Calculated properties

Q: What does PBEsol give for Mg4SnSiO8 [P3m1]?
A: The median energy of the optical transitions is 9.877 eV.

Task: estimate the r²SCAN result for InAl5SbAs5 [P3m1] (at 4 GPa).
Answer: median energy of the optical transitions 4.709 eV

Task: estimate the r²SCAN result for Cs2KSbF6 [Fm-3m].
Answer: median energy of the optical transitions 11.88 eV

Q: What does LDA give for tetragonal bismuth oxide bromide [P4/nmm] (-4.5% biaxial strain in the (001) plane, other dimensions held)?
A: The median energy of the optical transitions is 5.561 eV and the hole mass (harmonic mean over directions) is 0.975 m_e.

Task: estimate the rev-vdW-DF2 result for CO [Pnma] (at 0.5 GPa).
Answer: median energy of the optical transitions 10.06 eV

Q: What does HSE06+BSE give for BaF2 [P63/mmc] (at 4 GPa)?
A: The median energy of the optical transitions is 11.99 eV.

Task: estimate the r²SCAN result for LiSeAsS [Cm] (+0.5% biaxial strain in the (100) plane).
Answer: median energy of the optical transitions 1.362 eV

Q: What does LAK give for CuCNTe [P63mc]?
A: The median energy of the optical transitions is 4.835 eV.

Task: estimate the HSE06+BSE result for PbS (lead(II) sulfide) [Cmcm] (at 6 GPa).
Answer: median energy of the optical transitions 3.172 eV

Q: What does r2SCAN+D3(BJ) give for Sc3SbSe2Te4 [Pm]?
A: The median energy of the optical transitions is 3.252 eV.

Q: What does rev-vdW-DF2 give for alpha-selenium(IV) oxide (+6.75% shear strain between [110] and [001])?
A: The median energy of the optical transitions is 6.195 eV, the energy relative to the unstrained cell is 0.877 meV/atom and the shear stress is 0.363 GPa.

Task: estimate the r2SCAN+D3(BJ) result for AgHgS [Ima2].
Answer: median energy of the optical transitions 3.754 eV

Q: What does HSE06+BSE give for diamond cubic silicon?
A: The median energy of the optical transitions is 4.058 eV.

Task: estimate the r²SCAN result for Ta2O5 (tantala) [C2/m] (+1.5% shear strain between [001] and [010]) (remark: doubtful: it relaxed to a cell whose proportions differ from the given one's by over 8%).
Answer: median energy of the optical transitions 7.914 eV, energy relative to the unstrained cell 0.271 meV/atom and shear stress 0.326 GPa

Task: estimate the rev-vdW-DF2 result for γ-germanium monotelluride [Pnma].
Answer: median energy of the optical transitions 1.300 eV

Task: estimate the HSE06+BSE result for Sr2SH2 [P-3m1] (+2.25% shear strain between [1-100] and [0001]).
Answer: median energy of the optical transitions 5.716 eV

Q: What does PBEsol give for rhombohedral LAO [R-3c]?
A: The median energy of the optical transitions is 8.832 eV.

Q: What does WC give for K5H4F [R-3m]?
A: The median energy of the optical transitions is 6.319 eV.

Task: estimate the HSE06+BSE result for α-tin monoselenide [Pnma] (+3.6% shear strain between [100] and [010]).
Answer: median energy of the optical transitions 2.877 eV

Q: What does r2SCAN+rVV10 give for BiF3 [Cmcm]?
A: The median energy of the optical transitions is 8.544 eV.

Task: estimate the Hartree-Fock result for Li2CuSbS4 [Pc] (-1% biaxial strain in the (001) plane).
Answer: median energy of the optical transitions 14.15 eV

Q: What does PBEsol give for MgCd2Zn2O5 [I-4m2] (+1.6% biaxial strain in the (001) plane)?
A: The median energy of the optical transitions is 4.037 eV, the energy relative to the unstrained cell is 1.418 meV/atom and the mean in-plane stress, positive in tension is 1.077 GPa.

Q: What does HSE06+BSE give for SrNb2Se6 [P-31m]?
A: The median energy of the optical transitions is 2.003 eV.

Q: What does OFR2 give for Ta3SBr7 [Cm] (+1.5% uniaxial strain along [010])?
A: The median energy of the optical transitions is 4.763 eV.